Simulation summary

* aqueous [AlCl2(H2O)4]⁺, octahedral, singlet: B3LYP-D4/C-PCM with no outer waters (remark: a structure keeps a stray imaginary mode) Al–Cl bond length 2.256 angstrom, distance from Al to the nearest coordinated water oxygen 1.953 angstrom, maximum Al–O(water) bond length 1.958 angstrom
* [AlCl(OH)(H2O)4]⁺(aq), S = 0 state in an octahedral environment: B3LYP-D4/C-PCM with no outer waters Al–Cl bond length 2.290 angstrom, Al–OOH distance 1.775 angstrom, distance from Al to the nearest coordinated water oxygen 1.966 angstrom, maximum Al–O(water) bond length 1.986 angstrom